Computed values

At the HSE06 level, one extra H2O molecule (intact or dissociated into two OH groups) in low-density a-InGaZnO4 (5.24 g/cm³) (at a site beside a void where it rests at charge 0 as two hydroxyls, with O bonded to Zn at 2.04 Å, In at 2.15 Å, In at 2.61 Å, and O bonded to Zn at 1.90 Å, Zn at 2.00 Å) (remark: a learned potential made the glass; not checked against measurements, and a related check on crystals missed; one site in one model) shows an energy as two hydroxyls less that as the whole molecule of -0.51 eV.